SrBrCl [Cmmm]
functional: rev-vdW-DF2
lowest Γ-point phonon frequency excluding acoustic modes (imaginary reported as negative): -26.23 cm-1